Computed values

compound; case; functional; remark; CBM depth below vacuum [eV]
GeSb2Se2Te2; sheet; r2SCAN; doubtful; 4.57
PbHgSe2; free-standing 2D crystal, -0.75% in-plane biaxial strain; HSE03; doubtful; 5.22
BiSb3Se3Te3; free-standing 2D crystal; HSE06@PBE; doubtful; 4.42
CdSeMoO6; free-standing 2D crystal, +1% in-plane biaxial strain; LDA; -; 5.58
ScTeCl; free-standing 2D crystal, uniaxial Δa/a_0 = +1%, with a the shortest lattice vector; r2SCAN+rVV10; -; 4.93
MoO2 (molybdenum(IV) oxide); free-standing 2D crystal, +2% in-plane biaxial strain; RPBE; -; 5.93
InTe; sheet, +2% biaxial strain in its plane; HSE03; -; 4.20
InSe; sheet; LDA; -; 4.46
NiBr2; sheet; TPSS; -; 5.10
MoO2Br2 (molybdenum dioxydibromide); free-standing 2D crystal, +0.5% in-plane biaxial strain; optB88-vdW; -; 5.84
ordered VSe1.5Te0.5; free-standing 2D crystal, constrained to the Mo2Se3Te lattice; HSE06; doubtful: the run may have ended in a false, metastable or unconverged electronic or spin state; 4.71
PbBi2Te4; sheet; MS2; -; 4.38
MoO3 (molybdic anhydride); free-standing 2D crystal; PBE; -; 6.80
ordered AlTe0.25Se0.25S0.5; free-standing 2D crystal; LDA; doubtful; 4.05
ordered WSe1.5S0.5; free-standing 2D crystal; r2SCAN; -; 3.73
Ge2PBr; free-standing 2D crystal, +2% in-plane biaxial strain; r2SCAN; -; 4.42
SnCl2; sheet, on the lattice of PbCl2; HSE06@PBE; -; 4.21
SnBiSbTe4; sheet, +3% uniaxial strain in its plane, at right angles to a shortest lattice vector, other dimensions held; LDA; -; 4.87
WSSe; free-standing 2D crystal, -2.4% in-plane biaxial strain; PBEsol; doubtful; 4.03
GeBi2Se2Te2; free-standing 2D crystal; LDA; doubtful; 5.55
GeS (germanium(II) sulfide); free-standing 2D crystal; PBEsol; -; 3.31
MoSSe; sheet; PBE; doubtful; 3.66
MoS2 (moly disulfide); free-standing 2D crystal; LDA; -; 4.29
PbMnCl2I2; free-standing 2D crystal, +1.2% in-plane biaxial strain; HSE03; -; 3.20